Compound	Space group	Functional	DOS(E_F) [per eV per atom]
TiV2C2	Immm	DFT (r2SCAN)	0.36
CaPd2GaSi	P4/nmm	DFT (r2SCAN)	0.53
Y2AlSn2	P4/mbm	DFT (r2SCAN)	0.52
Sc2Nb3Ge4	Pnma	DFT (r2SCAN)	0.33
Cu3Au2Zn6	Imm2	DFT (r2SCAN)	0.23
SrMn2P4	I4/mmm	DFT (r2SCAN)	0.33
HfAuZn	P-62m	DFT (r2SCAN)	0.24
AgCuRhO4	Imma	r2SCAN+U	0.45